Computed values

compound; space group; system; functional; EA [eV]; expt.
3C-silicon carbide(110) surface; F-43m, #216; H-terminated 12.3 Å slab; HSE06@PBE; 2.94; -
monoclinic hafnia(010) surface; -; 5.2 Å thick film; PBE0@PBE; 1.32; HfO2 (phase not stated): electron affinity 2.5 eV
SnGeSi(001) surface; C2/m, #12; H-terminated 16.0 Å slab; PBE+D3(BJ); 3.97; -
rutile germania(001) surface; -; 7.2 Å thick film; r2SCAN meta-GGA; 6.30; -
boron phosphide (BP); -; 2D form; HSE06@PBE; 3.98; -
InGaAlSb3; P3m1; (11-20) surface, 8.9 Å film; revTPSS; 3.99; -
Ge2CO2; I-4m2, #119; 2D form, 1 layer thick; PBE+D3(BJ); 5.79; -
ZrSiN2F2; -; (010) slab, around 7 Å in thickness, indices relative to the ordered structure's axes, outermost F exchanged for Cl; PW91; 3.16; -